DFT results

r2SCAN+rVV10 gives a C atom (bonded to 3 F and C; C-F 1.35 Å, C-C 1.52 Å) of intact adsorbed hexafluoroacetylacetone (enol) on clean (0001) surface of ruthenium (θ = 0.99 nm⁻²) a height along the surface normal, measured from the adsorbate-free slab's topmost heavy atom of 3.1 Å.

r2SCAN+rVV10 gives a C atom (bonded to N and 2 C; C-N 1.35 Å, C-C 1.40 to 1.41 Å) of intact adsorbed benzotriazole on hydroxylated ($\bar{1}$11) face of monoclinic-phase HfO$_2$ bearing 2.3 terminal and 2.3 bridging OH groups per square nanometer (θ = 0.76 nm⁻²) a height along the surface normal, measured from the adsorbate-free slab's topmost heavy atom of 2.6 Å.

r2SCAN+rVV10 gives an O atom (bonded to C; O-C 1.18 Å) of intact adsorbed Co(CO)3(NO) on pristine p(2×2)-reconstructed Si(100) with buckled dimers (θ = 0.85 nm⁻²) a height along the surface normal, measured from the adsorbate-free slab's topmost heavy atom of 1.9 Å.

r2SCAN+rVV10 predicts that a C atom (bonded to 3 C and Ru; C-C 1.43 to 1.50 Å, C-Ru 2.16 Å) of intact adsorbed (2,4-dimethylpentadienyl)(ethylcyclopentadienyl)ruthenium on clean (110) surface of molybdenum (θ = 0.89 nm⁻²) (remark: partly dissociated, with a bond stretched by over 18%) has a height along the surface normal, measured from the adsorbate-free slab's topmost heavy atom of 3.8 Å.